Simulation summary

* manganous sulfide [Cmc2_1]: vdW-DF-cx maximum atom-resolved spin moment 4.079 μ_B [expt.: MnS (α, Fm-3m): ordered moment = 5 μB (for Mn, 4.2 K)]
* Pb2ZrHfO6 [P4/mmm], on the lattice of Pb2ZrTiO6: AM05 CBM effective mass 0.26 mₑ